We ran PBEsol on the (1 0 0) face of GdCr2Si2 (space group I4/mmm, No. 139) (7.6 Å thick film) (remark: doubtful) and found that its density of electronic states g(E) within roughly 0.2 eV on either side of the Fermi level is 0.856 states/eV per atom, its spin polarization P close to the Fermi level is -9.32 % and its largest atomic spin magnetic moment is 7.082 Bohr magnetons.
We ran r2SCAN on a (001) film of CaLaSi2 (roughly 13 angstroms thick, using the ordered phase's crystallographic axes, outermost silicon atoms replaced by gallium) and found that its density of electronic states g(E) within roughly 0.2 eV on either side of the Fermi level is 0.590 states/eV per atom.
When MnFe3Ni (space group R3m, No. 160) is calculated with PBEsol (remark: doubtful), the density of electronic states g(E) within roughly 0.2 eV on either side of the Fermi level is 1.479 states/eV per atom, the spin polarization P close to the Fermi level is 1.80 % and the largest atomic spin magnetic moment is 1.383 Bohr magnetons.
When the (1 0 0) face of Ti2PtAl3 (space group Cmmm, No. 65) (9.5 Å thick film) is calculated with PBEsol, the density of electronic states g(E) within roughly 0.2 eV on either side of the Fermi level is 0.726 states/eV per atom.
We ran PBEsol on the (11-20) face of AuCu2Sn3 (space group R-3, No. 148) (7.3 Å thick film) and found that its density of electronic states g(E) within roughly 0.2 eV on either side of the Fermi level is 0.498 states/eV per atom.
We ran r2SCAN on the (1 1 1) face of AuCu3-type YbSn3 (10.7 Å thick film) and found that its density of electronic states g(E) within roughly 0.2 eV on either side of the Fermi level is 0.378 states/eV per atom.
When the (10-10) face of ordered CaMg1.5Zn0.5 (space group P63/mmc, No. 194) (15.9 Å thick film) is calculated with OFR2, the density of electronic states g(E) within roughly 0.2 eV on either side of the Fermi level is 0.669 states/eV per atom.
When the (1 1 0) face of V3Mo (space group Fm-3m, No. 225) (4.2 Å thick film) is calculated with HSE06, the density of electronic states g(E) within roughly 0.2 eV on either side of the Fermi level is 1.224 states/eV per atom.
When ordered Sc2AgIn0.5Al0.5 (space group R-3m, No. 166) is calculated with r2SCAN, the density of electronic states g(E) within roughly 0.2 eV on either side of the Fermi level is 0.669 states/eV per atom.
We ran r²SCAN+rVV10+SOC on the (0 0 1) face of V2Mo5 (space group C2/m, No. 12) (6.8 Å thick film) and found that its density of electronic states g(E) within roughly 0.2 eV on either side of the Fermi level is 0.952 states/eV per atom.
We ran r²SCAN-L on the (100) surface of YNiCuSi2 (space group I-4m2) (11.8 Å film) and found that its density of electronic states g(E) within roughly 0.2 eV on either side of the Fermi level is 0.527 states/eV per atom.
We ran BEEF-vdW on NbAu4 (space group R-3m, No. 166) and found that its density of electronic states g(E) within roughly 0.2 eV on either side of the Fermi level is 0.503 states/eV per atom.
When the (10-10) face of MgCu2In (space group P63/mmc, No. 194) (11.3 Å thick film) is calculated with mBEEF (remark: doubtful), the density of electronic states g(E) within roughly 0.2 eV on either side of the Fermi level is 0.373 states/eV per atom.
We ran r2SCAN on CaBi (space group P63/mmc) and found that its density of electronic states g(E) within roughly 0.2 eV on either side of the Fermi level is 0.335 states/eV per atom and its ⟨vF⟩ is 7.830 10⁵ m/s.
When In6GaBi2 (space group C2/m, No. 12) is calculated with r²SCAN+D4+SOC, the density of electronic states g(E) within roughly 0.2 eV on either side of the Fermi level is 0.439 states/eV per atom.
We ran HSE12s on the (001) surface of Ir2RhAl8 (space group Immm) (17.1 Å film) and found that its density of electronic states g(E) within roughly 0.2 eV on either side of the Fermi level is 0.250 states/eV per atom.
We ran HSE06 on the (11-20) face of MnRh3Ga2 (space group P-3m1, No. 164) (4.2 Å thick film) and found that its density of electronic states g(E) within roughly 0.2 eV on either side of the Fermi level is 0.341 states/eV per atom, its spin polarization P close to the Fermi level is -16.45 % and its largest atomic spin magnetic moment is 4.294 Bohr magnetons.
When the (10-10) face of Sc3RhGa3Si2 (space group P-62m, No. 189) (17.0 Å thick film) is calculated with HSE06, the density of electronic states g(E) within roughly 0.2 eV on either side of the Fermi level is 0.258 states/eV per atom.
We ran HSE06 on the (1 0 1) face of La3W2N6 (space group I4/mmm, No. 139) (3.9 Å thick film) and found that its density of electronic states g(E) within roughly 0.2 eV on either side of the Fermi level is 0.232 states/eV per atom.
When ordered Ta0.5Nb2.5W (space group I4/mmm, No. 139) is calculated with HISS, the density of electronic states g(E) within roughly 0.2 eV on either side of the Fermi level is 0.921 states/eV per atom.
We ran rVV10 on a sheet of MnNiSTe (space group R3m, No. 160) (3-layer stack) and found that its density of electronic states g(E) within roughly 0.2 eV on either side of the Fermi level is 0.560 states/eV per atom, its spin polarization P close to the Fermi level is 36.38 % and its largest atomic spin magnetic moment is 3.550 Bohr magnetons.
We ran HSE06 on a (001) film of TaSn (~11 Å thick, outermost Sn replaced by Pb) and found that its density of electronic states g(E) within roughly 0.2 eV on either side of the Fermi level is 0.339 states/eV per atom.
We ran HSE06 on LaRuNiAs2 (space group P4/nmm) and found that its density of electronic states g(E) within roughly 0.2 eV on either side of the Fermi level is 0.484 states/eV per atom.
We ran SOGGA on HfTi2C2 (space group R-3m, No. 166) and found that its density of electronic states g(E) within roughly 0.2 eV on either side of the Fermi level is 0.556 states/eV per atom.
We ran MS-B86bl on a sheet of Ge2Si3C5 (space group Imm2) (1 layer) and found that its density of electronic states g(E) within roughly 0.2 eV on either side of the Fermi level is 0.120 states/eV per atom.
We ran LDA on the (0 1 0) face of Co3Si (space group Cmcm, No. 63) (3.7 Å thick film) and found that its density of electronic states g(E) within roughly 0.2 eV on either side of the Fermi level is 1.675 states/eV per atom, its spin polarization P close to the Fermi level is -64.83 % and its largest atomic spin magnetic moment is 1.669 Bohr magnetons.
When Ti3MoCu2 (space group P4/mmm) is calculated with r²SCAN+SOC, the density of electronic states g(E) within roughly 0.2 eV on either side of the Fermi level is 1.151 states/eV per atom.
We ran LDA on the (0 0 1) face of perovskite SrIrO3 (space group Pnma, No. 62) (8.3 Å thick film) and found that its density of electronic states g(E) within roughly 0.2 eV on either side of the Fermi level is 0.724 states/eV per atom.
We ran BLYP on CoPtNiSi3 (space group R3m) and found that its density of electronic states g(E) within roughly 0.2 eV on either side of the Fermi level is 0.504 states/eV per atom.
When the (110) surface of Hf2CN (space group P4/nmm) (11.4 Å film) is calculated with HSE06, the density of electronic states g(E) within roughly 0.2 eV on either side of the Fermi level is 0.151 states/eV per atom.
When BaRhPdSb2 (space group P4/nmm) is calculated with r²SCAN-L, the density of electronic states g(E) within roughly 0.2 eV on either side of the Fermi level is 0.570 states/eV per atom.
We ran vdW-DF3-opt2 on LaPt4Zn2Al (space group R-3m, No. 166) and found that its density of electronic states g(E) within roughly 0.2 eV on either side of the Fermi level is 0.440 states/eV per atom.